Simulation summary

AlSc5N6 (space group C2/m, monoclinic) | PET-OMat-S (machine-learned potential) | average volume per atom: 11 Å3/atom